Computed values

When tetrakis(dimethylamido)hafnium adsorbed on a full inhibitor layer of trimethoxy(propyl)silane (bound by Si(nPr)(OMe)3 + H* → SiC5H13O2* + CH4O; 2.8 per nm²), less one molecule per cell, on a-SiO₂ with an OH site density of 4.1 sites/nm² (in-plane cell area 1.45 nm²) is calculated with transition-state theory on ωB97M-V//r²SCAN+rVV10 (remark: not checked against measurements; one patch of a glass that a learned potential made; the slab has a lower form; with estimated vibrations), the Arrhenius activation energy for molecular desorption (250 °C) is 0.86 eV, the common logarithm of k_des in s⁻¹ for the molecularly adsorbed species leaving intact at 150 °C is 8.8, the common logarithm of k_des in s⁻¹ for the molecularly adsorbed species leaving intact at 250 °C is 10.8 and the common logarithm of k_des in s⁻¹ for the molecularly adsorbed species leaving intact at 350 °C is 12.1. When tetrakis(dimethylamido)hafnium adsorbed on a full inhibitor layer of methanethiol (bound by MeSH + OH* → CH3S* + H2O; 3.3 per nm²), less one molecule per cell, on a-HfO₂ with an OH site density of 6.7 sites/nm² (in-plane cell area 1.19 nm²) is calculated with transition-state theory on HSE06-D3(BJ)//r²SCAN+rVV10 (remark: not checked against measurements; one patch of a glass that a learned potential made; with estimated vibrations), the Arrhenius activation energy for molecular desorption (250 °C) is 1.38 eV, the common logarithm of k_des in s⁻¹ for the molecularly adsorbed species leaving intact at 150 °C is 2.6, the common logarithm of k_des in s⁻¹ for the molecularly adsorbed species leaving intact at 250 °C is 5.8 and the common logarithm of k_des in s⁻¹ for the molecularly adsorbed species leaving intact at 350 °C is 7.9. When triisobutylaluminium adsorbed on bare W(110) (1.48 nm² cell) is calculated with transition-state theory on rev-vdW-DF2//r²SCAN+rVV10 (remark: this method missed its lab check on desorption), the Arrhenius activation energy for molecular desorption (250 °C) is 2.66 eV, the common logarithm of k_des in s⁻¹ for the molecularly adsorbed species leaving intact at 150 °C is -10.4, the common logarithm of k_des in s⁻¹ for the molecularly adsorbed species leaving intact at 250 °C is -4.4, the common logarithm of k_des in s⁻¹ for the molecularly adsorbed species leaving intact at 350 °C is -0.3 and the common logarithm of k_des in s⁻¹ for the molecularly adsorbed species leaving intact at 450 °C is 2.6. We ran transition-state theory on rev-vdW-DF2//r²SCAN+rVV10 on tetrakis(ethylmethylamido)hafnium adsorbed on non-crystalline Si₃N₄ with 4.3 surface NH₂ and 4.3 surface NH per square nanometer (in-plane cell area 2.33 nm²) (remark: not checked against measurements; one patch of a glass that a learned potential made; the slab has a lower form) and found that its Arrhenius activation energy for molecular desorption (250 °C) is 0.88 eV, its common logarithm of k_des in s⁻¹ for the molecularly adsorbed species leaving intact at 150 °C is 10.9 and its common logarithm of k_des in s⁻¹ for the molecularly adsorbed species leaving intact at 250 °C is 12.9. When (cyclopentadienyl)tris(dimethylamido)hafnium adsorbed on a full inhibitor layer of bis(dimethylamino)dimethylsilane (bound by SiMe2(NMe2)2 → SiC6H17N2* + ½ H2; 1.9 per nm²), less one molecule per cell, on clean Ru(0001) (in-plane cell area 1.57 nm²) is calculated with transition-state theory on r²SCAN+rVV10 (remark: not checked against measurements; with estimated vibrations), the Arrhenius activation energy for molecular desorption (250 °C) is 1.90 eV, the log10 of the desorption prefactor of the molecularly adsorbed species in s⁻¹ at 250 °C is 23.9, the common logarithm of k_des in s⁻¹ for the molecularly adsorbed species leaving intact at 150 °C is 1.2, the common logarithm of k_des in s⁻¹ for the molecularly adsorbed species leaving intact at 250 °C is 5.5 and the common logarithm of k_des in s⁻¹ for the molecularly adsorbed species leaving intact at 350 °C is 8.5. We ran transition-state theory on r²SCAN+rVV10 on MoCl5 adsorbed on a full inhibitor layer of acetic acid (bound by AcOH → C2H3O2* + ½ H2; 5.6 per nm²) on bare (100) face of TiN (in-plane cell area 1.78 nm²) (remark: not checked against measurements; each molecule is taken to wait as the bound ion; the adsorbed precursor is ionized, so this holds only at about one per cell; with estimated vibrations) and found that its Arrhenius activation energy for molecular desorption (400 °C) is 1.91 eV, its log10 of the desorption prefactor of the molecularly adsorbed species in s⁻¹ at 400 °C is 16.8, its common logarithm of k_des in s⁻¹ for the molecularly adsorbed species leaving intact at 250 °C is -1.6, its common logarithm of k_des in s⁻¹ for the molecularly adsorbed species leaving intact at 400 °C is 2.6 and its common logarithm of k_des in s⁻¹ for the molecularly adsorbed species leaving intact at 550 °C is 5.2. We ran transition-state theory on HSE06-D3(BJ)//r²SCAN+rVV10 on Mo(CO)6 adsorbed on a full inhibitor layer of HCOOH (bound by HCOOH + OH* → CHO2* + H2O; 4.5 per nm²), less one molecule per cell, on a-Al₂O₃ with an OH site density of 7.2 sites/nm² (in-plane cell area 1.11 nm²) (remark: not checked against measurements; one patch of a glass that a learned potential made; the slab has a lower form; with estimated vibrations) and found that its Arrhenius activation energy for molecular desorption (250 °C) is 0.63 eV, its common logarithm of k_des in s⁻¹ for the molecularly adsorbed species leaving intact at 150 °C is 8.9, its common logarithm of k_des in s⁻¹ for the molecularly adsorbed species leaving intact at 250 °C is 10.4 and its common logarithm of k_des in s⁻¹ for the molecularly adsorbed species leaving intact at 350 °C is 11.3.